DFT results

Sr$_3$Ca$_2$Ge$_2$N$_6$ (space group C2/c, no. 15), (11$\bar{2}$)-oriented surface by DFT (r2SCAN) => surface energy per unit area 0.95 J/m^2
Mg$_2$CdAs$_2$ (space group Ibca, no. 73), (011)-oriented surface by DFT (r2SCAN) => surface energy per unit area 0.65 J/m^2
BaLa$_2$Th(BO$_3$)$_4$ (space group P$\bar{1}$, no. 2), (01$\bar{1}$)-oriented surface by DFT (r2SCAN) => surface energy per unit area 0.69 J/m^2
SiTe2O8 (space group P-1), (11-1) surface by DFT (r2SCAN) => surface energy per unit area 1.17 J/m^2
ScZr$_2$Nb$_{12}$ (space group I4/mmm, no. 139), (001)-oriented surface by DFT (r2SCAN) => surface energy per unit area 1.15 J/m^2
Cs$_2$RbBiTe$_3$ (space group P2$_1$3, no. 198), (100)-oriented surface by r2SCAN+rVV10 => surface energy per unit area 0.22 J/m^2
Ti$_2$ReSi (space group Ama2, no. 40), (101)-oriented surface by DFT (PBEsol) => surface energy per unit area 2.30 J/m^2
Cs$_3$AsTe$_3$ (space group C2/c, no. 15), (20$\bar{1}$)-oriented surface by r2SCAN+rVV10 => surface energy per unit area 0.26 J/m^2